{"compound": "Ga2Ca5N4", "space_group": "Cmce, #64", "method": "r2SCAN", "smallest principal plasma frequency ħω_p [eV]": 0.33, "flat-surface solar absorptance [%]": 71, "localised surface plasmon Q factor (−ε_1/ε_2) for 633 nm light": 0.00, "reflectance at 633 nm [%]": 22, "daylight transmittance at a film thickness of 10 nm [%]": 65, "difference in %R between polarizations (λ = 633 nm) [points]": 18}
{"compound": "molybdenum(VI) oxide", "space_group": "Pm, #6", "method": "r2SCAN+rVV10", "lowest optic-mode frequency ω_opt,min [cm-1]": 63, "maximum phonon frequency ω_max at Γ (with NAC) [cm-1]": 1078}
{"compound": "NbCrGe", "space_group": "P-62m", "method": "PBE, from the Fermi surface", "mean plasma energy ħω_p [eV]": 1.76}
{"compound": "L12 Pd3Fe", "space_group": "Pm-3m, #221", "method": "r2SCAN", "degree of spin polarization of the current [%]": 66, "minimum directional plasma frequency [eV]": 5.62, "ħω_p (largest principal component) [eV]": 5.62, "ρλ product [10⁻¹⁶ Ω m²]": 12.6, "ρ_0λ along the optimal transport axis [10⁻¹⁶ Ω m²]": 12.6, "resistivity–mean free path product along the least favorable axis [10⁻¹⁶ Ω m²]": 12.6}
{"compound": "VMg2N3", "space_group": "Cc, #9", "method": "HSE06", "theoretical band gap [eV]": 2.58}
{"compound": "Br2ClF", "space_group": "P21/m", "method": "r2SCAN+rVV10", "theoretical band gap [eV]": 2.07}
{"compound": "NbPd", "space_group": "P4/mmm", "measured": "NbPd (CrFe type (tetragonal), P42/mnm): superconducting temperature = 2 K", "method": "isotropic Eliashberg theory in r2SCAN", "T_c obtained from the isotropic Eliashberg equations with the r²SCAN functional [K]": 2.1}
{"compound": "TiReTc", "space_group": "Cmcm", "method": "PBEsol", "ρ [g/cc]": 12.64, "D(E_F) [per eV per atom]": 0.51}
{"compound": "tetragonal STO", "space_group": "I4/mcm, #140", "measured": "SrTiO3 (cubic, Pm-3m): refractive index = 2.409 (at 589 nm, synthetic); SrTiO3 (phase not stated): size of the birefringence = 0.001 (single crystal, 99% 18O-substituted, ferroelectric, approximate low-temperature maximum, zero field, rotating analyzer)", "method": "r2SCAN with independent particles and HSE06's gap, at long wavelengths", "static birefringence Δn (IPA)": 0.001, "independent-particle refractive index in the long-wavelength limit": 2.23}
{"compound": "NbCa2O3N", "space_group": "P212121, #19", "method": "HSE06", "theoretical band gap [eV]": 2.55}
{"compound": "Zr3O", "space_group": "P6322, #182", "method": "r2SCAN+rVV10", "spin polarization P of the electric current (P < 0 for minority spin) [%]": 0.0, "root-mean-square Fermi speed ⟨v_F²⟩^(1/2) [10⁵ m/s]": 2.32, "minimum directional plasma frequency [eV]": 1.87, "ρλ product [10⁻¹⁶ Ω m²]": 21.4, "ρ_0λ along the optimal transport axis [10⁻¹⁶ Ω m²]": 11.7, "resistivity–mean free path product along the least favorable axis [10⁻¹⁶ Ω m²]": 36.6}
{"compound": "Ba3PCl3", "space_group": "Pm-3m, #221", "method": "DD-RSH-CAM with spin-orbit coupling", "theoretical smallest vertical gap relative to the band gap E_g, both from DD-RSH-CAM [eV]": 0.00}
{"compound": "Rb2SeBr4", "space_group": "P4/mmm, #123", "method": "r2SCAN+rVV10", "theoretical Kane energy at the minimum direct band gap [eV]": 0.00}
{"compound": "Pd2RhScH2", "space_group": "C2, #5", "method": "r2SCAN", "electron-phonon resistivity at 300 K [μΩ-cm]": 18.7}
{"compound": "HfS3", "space_group": "P21/m", "measured": "density = 5.7 g/cm³", "method": "r2SCAN+D4", "ρ [g/cc]": 5.52, "ΔE vs. competing phases [meV per atom]": -32}
{"compound": "TaF5", "space_group": "C2/m", "method": "HSE06", "theoretical band gap [eV]": 8.01}
{"compound": "BiSeBr", "space_group": "Pnma", "method": "derived from G₀W₀@r2SCAN (with r2SCAN's spin-orbit coupling added)", "theoretical absolute difference between the G0W0+SOC band gap and 1.7 eV [eV]": 0.03}
{"compound": "GaFeN2", "space_group": "I-42d, #122", "method": "r2SCAN", "average volume per atom [Å^3/atom]": 11.3}
{"compound": "Ti2NaN3", "space_group": "I4/mmm, #139", "method": "r2SCAN", "m*_DOS,e [m₀]": 1.13, "lightest principal electron mass [m₀]": 0.25, "energy separation to the next conduction band at the CBM [eV]": 2.40, "DOS effective mass m_d* for holes [m₀]": 1.24, "m_h* along the lightest direction [m₀]": 0.55, "hole effective mass in the heaviest direction [m₀]": 1.03}
{"compound": "AgMoO6As", "space_group": "Pbca, #61", "method": "r2SCAN with independent particles and HSE06's gap, where absorption reaches 1 per μm", "optical absorption edge taken at α = 1 μm⁻¹ [eV]": 3.02}
{"compound": "ThFe5", "space_group": "P6/mmm", "method": "r2SCAN, from the Fermi surface", "mean plasma energy ħω_p [eV]": 4.08}
{"compound": "MoNbLiO6", "space_group": "R3, #146", "method": "r2SCAN", "ρ [g/cc]": 4.57, "E_coh [eV per atom]": 5.85}
{"compound": "Pt2CsS3", "space_group": "R-3m, #166", "method": "r2SCAN+rVV10", "average volume per atom [Å^3/atom]": 25.2}
{"compound": "WReO6", "space_group": "Fm-3m", "method": "PBEsol, Reuss's bound at 300 K", "PBEsol-calculated K_Reuss at room temperature [GPa]": 248.4}
{"compound": "AlAcSrGeO6", "space_group": "F-43m, #216", "method": "HSE06", "theoretical minimum vertical gap between the valence and conduction bands [eV]": 4.92, "ρ [g/cc]": 7.55, "ΔE vs. competing phases [meV per atom]": 49}
{"compound": "Ni2MgH3", "space_group": "I4/mmm, #139", "method": "r2SCAN", "average volume per atom [Å^3/atom]": 7.7}
{"compound": "AlZn8", "space_group": "R-3m, #166", "method": "linear response in LDA", "largest Stoner product": 0.23}
{"compound": "Li2RhIn", "space_group": "F-43m", "method": "r2SCAN", "ω_max(Γ) without LO-TO splitting [cm-1]": 386, "lowest optic-mode frequency ω_opt,min [cm-1]": 160, "phonon ω_rms [cm-1]": 256}
{"compound": "gamma-indium monoselenide", "measured": "hole mass = 0.73 m_e (γ, in the basal plane, photoluminescence)", "method": "r2SCAN+rVV10, averaged at 300 K", "⟨m_h*⟩ [m₀]": 0.30}
{"compound": "Zr2CaS3", "space_group": "P-3m1, #164", "method": "r2SCAN+rVV10", "ΔE_f [eV per atom]": -1.90}
{"compound": "Sn2ScSbO8", "space_group": "P2, #3", "method": "HSE06", "theoretical minimum vertical gap between the valence and conduction bands [eV]": 3.75}
{"compound": "Ga4V2Sc", "space_group": "I4/mmm, #139", "method": "r2SCAN", "ω_max(Γ) without LO-TO splitting [cm-1]": 305, "lowest optic-mode frequency ω_opt,min [cm-1]": 113, "frequency ω for in-phase motion of scandium and its periodic copies [cm-1]": 200}